Computed values

Calculations on Rh₄IrGa₅ (space group No. 123) with DFT-r2SCAN yield a bulk modulus of 217 GPa.
With r2SCAN+rVV10, we obtain for C₁₀H₄N₂S₄ (space group No. 14) a bulk modulus of 12 GPa.
Calculations on Ba₄OF₆ (space group No. 137) with DFT-r2SCAN yield a bulk modulus of 57 GPa.
Calculations on La3Ni2In4 (space group C2/m) with DFT-r2SCAN yield a bulk modulus of 65 GPa.
Calculations on Sc₄CoRu₂In (space group No. 166) with DFT-r2SCAN yield a bulk modulus of 115 GPa.
With DFT-r2SCAN, we obtain for wurtzite boron nitride a bulk modulus of 392 GPa. In the lab, BN (P63mc) shows a bulk modulus of 400 GPa (wurtzite, 300 K).
Calculations on HfTaGa₆ (space group No. 123) with DFT-r2SCAN yield a bulk modulus of 128 GPa.
With DFT-r2SCAN, we obtain for DyMoO₄Cl (space group No. 12) a bulk modulus of 81 GPa.